First-principles data

Q: What does optB88-vdW//rev-vdW-DF2 give for the reaction Ir(Me-amd)(CO)2* → Ir(CO)2* + Me-amd* on Al/Ir-terminated IrAl(110) (Me-amd: N,N'-dimethylacetamidinate) (remark: the same calculation in rev-vdW-DF2 missed its lab check)?
A: The activation energy (E_a) relative to the adsorbed reactant state is 0.25 eV and the transition-state energy relative to the gas-phase reactant is -2.79 eV.

Q: What does RPBE//rev-vdW-DF2 give for the reaction Mo(Cp)* → Mo* + (Cp)* on Si-terminated tetragonal MoSi2(112) (remark: a much lower path may exist)?
A: The activation energy (E_a) relative to the adsorbed reactant state is 3.00 eV.

Q: What does r2SCAN+rVV10//rev-vdW-DF2 give for the reaction C2H5* → CH3CH* + H* on Si-terminated NbSi2(10-12) (remark: the same calculation in rev-vdW-DF2 missed its lab check)?
A: The activation energy (E_a) relative to the adsorbed reactant state is 0.82 eV.

Q: What does rev-vdW-DF2 give for the reaction Rh(CH2CHCH2)3* → Rh(CH2CHCH2)2* + CH2CHCH2* on Rh(111) precovered with 10.2 O per nm² (1.57 nm² cell) (remark: this method missed its lab check on clean surfaces' barriers; the path may rise further; only an estimate, as no saddle converged)?
A: The activation energy (E_a) relative to the adsorbed reactant state is 0.15 eV.

Task: estimate the rev-vdW-DF2 result for the reaction Mo(CH3C(O)CC(CH3)O)(acac)2* → Mo(acac)2* + CH3C(O)CC(CH3)O* on Mo(110) (acac: acetylacetonate) (remark: this method missed its lab check).
Answer: activation energy (E_a) relative to the adsorbed reactant state 0.66 eV

Q: What does r2SCAN+rVV10//rev-vdW-DF2 give for Al(CH2CHCH2)(N(CH3)2)* → Al(CH2CHCH2)* + N(CH3)2* on Al/Ni-terminated NiAl(110) (remark: the same calculation in rev-vdW-DF2 missed its lab check; the saddle has no imaginary mode on a rigid slab)?
A: The activation energy (E_a) relative to the adsorbed reactant state is 1.06 eV.

Task: estimate the RPBE//rev-vdW-DF2 result for bond scission in adsorbed SiF2I yielding SiFI* + F* on the Si/Ti-terminated (131) plane of the C54 polymorph of TiSi2 (Miller indices for a < b < c).
Answer: activation energy (E_a) relative to the adsorbed reactant state 0.52 eV

Task: estimate the rev-vdW-DF2 result for CH3C(CH2)C(CH3)CHO(ads) → CH3C(CH)C(CH3)CHO(ads) + H(ads) on the Ru(10-15) surface (remark: this method missed its lab check).
Answer: activation energy (E_a) relative to the adsorbed reactant state 0.90 eV

Q: What does RPBE//rev-vdW-DF2 give for the reaction hfac* → CF2C(O)CHC(CF3)O* + F* on Al-terminated θ-CuAl2(001) (hfac: hexafluoroacetylacetonate) (remark: the surface itself rearranges)?
A: The activation energy (E_a) relative to the adsorbed reactant state is 0.38 eV.

Task: estimate the rev-vdW-DF2 result for the reaction Ni(dmap)2* → Ni(dmap)* + dmap* on Si-terminated NiSi2(111) (dmap: 1-dimethylamino-2-propoxide) (remark: this method missed its lab check).
Answer: activation energy (E_a) relative to the adsorbed reactant state 0.68 eV and transition-state energy relative to the gas-phase reactant -0.82 eV

Task: estimate the optB88-vdW//rev-vdW-DF2 result for the reaction Ta((CH3)3CN)(N(CH3)2)(NH3)* → Ta((CH3)3CN)(NH3)* + N(CH3)2* on N-terminated ε-TaN(10-11) (remark: the same calculation in rev-vdW-DF2 missed its lab check).
Answer: activation energy (E_a) relative to the adsorbed reactant state 0.85 eV

Task: estimate the optB88-vdW//rev-vdW-DF2 result for the CH3CH(CH3)NC(CH3)NC(CH3)2O* fragmentation step giving CH3CH(CH3)NC(CH3)N* + CH3C(CH3)O* on an Cu(111) slab (remark: the same calculation in rev-vdW-DF2 missed its lab check).
Answer: activation energy (E_a) relative to the adsorbed reactant state 0.75 eV

Task: estimate the RPBE//rev-vdW-DF2 result for the reaction CH3C(O)2CHC(CH3)O* → CH3C(CH)O* + CH3C(O)O* on Ir(111).
Answer: activation energy (E_a) relative to the adsorbed reactant state 0.12 eV

Q: What does r2SCAN+rVV10//rev-vdW-DF2 give for the reaction CHCHCHCCH* → CHCHCH* + CHC* on Si-terminated IrSi(011) (axes b < a < c) (remark: the same calculation in rev-vdW-DF2 missed its lab check)?
A: The activation energy (E_a) relative to the adsorbed reactant state is 1.37 eV.

Q: What does optB88-vdW//rev-vdW-DF2 give for the reaction SiN(CH3)2* → N(CH3)2* + Si* on Si-terminated PtSi(011) (axes b < a < c) (remark: the same calculation in rev-vdW-DF2 missed its lab check)?
A: The activation energy (E_a) relative to the adsorbed reactant state is 0.19 eV.

Task: estimate the r2SCAN+rVV10//rev-vdW-DF2 result for HCN* → CH* + N* on the Al-terminated RuAl(100) surface (remark: the same calculation in rev-vdW-DF2 missed its lab check).
Answer: activation energy (E_a) relative to the adsorbed reactant state 1.76 eV and transition-state energy relative to the gas-phase reactant 0.11 eV

Task: estimate the r2SCAN+rVV10//rev-vdW-DF2 result for the reaction Ti(CH3)(Cp)* → Ti(Cp)* + CH3* on Si-terminated TiSi(210) (axes b < c < a) (remark: the same calculation in rev-vdW-DF2 missed its lab check).
Answer: activation energy (E_a) relative to the adsorbed reactant state 1.16 eV

Q: What does rev-vdW-DF2 give for CH3C(C)CH* dissociation into CH3CC* and CH* on the Al/Co-terminated CoAl(110) surface (remark: this method missed its lab check)?
A: The activation energy (E_a) relative to the adsorbed reactant state is 0.66 eV.

Task: estimate the RPBE//rev-vdW-DF2 result for the elementary step AlH(N(CH3)3)* → Al(N(CH3)3)* + H* over Co(0001).
Answer: activation energy (E_a) relative to the adsorbed reactant state 0.03 eV

Task: estimate the r2SCAN+rVV10//rev-vdW-DF2 result for SiH3N(CH3)2* → SiH2N(CH3)2* + H* on the Si-terminated TaSi2(10-12) surface (remark: the same calculation in rev-vdW-DF2 missed its lab check).
Answer: activation energy (E_a) relative to the adsorbed reactant state 0.10 eV and transition-state energy relative to the gas-phase reactant -1.73 eV

Task: estimate the rev-vdW-DF2 result for the reaction Al(N(CH3)2)3Cl* → Al(N(CH3)2)2Cl* + N(CH3)2* on Al/Rh-terminated RhAl(110) (remark: this method missed its lab check; the barrier may be too low, as DFT didn't follow the whole path).
Answer: activation energy (E_a) relative to the adsorbed reactant state 0.71 eV

Q: What does optB88-vdW//rev-vdW-DF2 give for the reaction Ni(CH2CHCH2)(Cp)* → Ni(cyclo[CCHCHCHCH])(CH2CHCH2)* + H* on Ni-terminated δ-Ni2Si(100) (axes b < a < c) (remark: the same calculation in rev-vdW-DF2 missed its lab check; close to its periodic image, so may depend on the cell's size; the barrier may be too low, as DFT didn't follow the whole path)?
A: The activation energy (E_a) relative to the adsorbed reactant state is 1.50 eV and the transition-state energy relative to the gas-phase reactant is -1.60 eV.

Q: What does RPBE//rev-vdW-DF2 give for Al(CH3)2ClF* → Al(CH3)2Cl* + F* on the Al-terminated Al3Ti(110) surface?
A: The activation energy (E_a) relative to the adsorbed reactant state is 1.17 eV.

Task: estimate the RPBE//rev-vdW-DF2 result for the reaction SiH2F2* → SiHF2* + H* on Si-terminated tetragonal WSi2(112).
Answer: activation energy (E_a) relative to the adsorbed reactant state 0.55 eV and transition-state energy relative to the gas-phase reactant 0.65 eV